Calculated properties

ZrC (space group Fm-3m), fully relaxed (111)[11-2] shear deformation / r2SCAN meta-GGA (remark: past the first instability in r2SCAN) / strain along the plane normal under 38.5% shear 9.9 % / strain along the plane normal under 42% shear 11.7 % / strain along the plane normal under 45.5% shear 13.8 % / strain along the plane normal under 49% shear 16.0 % / strain along the plane normal under 52.5% shear 18.6 %
TaC (space group Fm-3m), fully relaxed (110)[1-10] shear deformation / r2SCAN meta-GGA / strain along the plane normal under 1.4% shear 0.0 % / strain along the plane normal under 3.5% shear 0.2 % / strain along the plane normal under 7% shear 0.7 %
SrF2 (space group Fm-3m), C1 fluorite lattice, fully relaxed shear along [11-2] on the (111) plane / r2SCAN meta-GGA / strain along the plane normal under 21% shear 0.9 %
CuPd (space group Pm-3m), fully relaxed (110)[1-11] shear deformation / r2SCAN meta-GGA (remark: past the first instability in r2SCAN) / strain along the plane normal under 7% shear 0.5 % / strain along the plane normal under 7.9% shear 0.7 % / strain along the plane normal under 8.8% shear 0.8 % / strain along the plane normal under 10.5% shear 1.1 % / strain along the plane normal under 11.4% shear 1.2 % / strain along the plane normal under 11.8% shear 1.2 %